{"compound": "Er", "space_group": "P6_3/mmc, no. 194", "method": "RPBE", "remark": "4f moments left out", "Er spin magnetic moment ms [μ_B]": 0.00, "experiment": "ordered moment 9 μB (hcp, for Er, neutron diffraction)"}